Q: What does rev-vdW-DF2 give for an ordered monolayer of the thiol C8H18S (R-SH → RS* + H*, R = octyl, H* on a surface anion) on bare GaN(10-10) (4.06 molecules per nm², 2 per cell) (remark: this kind of calculation missed its lab check; such changes were mostly too negative)?
A: The ΔWF upon coating (vacuum-level offset, band bending not included) is -0.88 eV.

Q: What does ωB97M-V//ωB97X-D3(BJ) give for the reactant complex of the gas-phase abstraction Ru(EtCp)(dmpd) + H → Ru(cyclo[C(CHCH3)CHCHCHCH])(dmpd) + H2 (doublet; dmpd: 2,4-dimethylpentadienyl) (remark: not checked against measurements)?
A: The H(298 K) − ΣH(free reactants, 298 K) is 0.3 kJ/mol.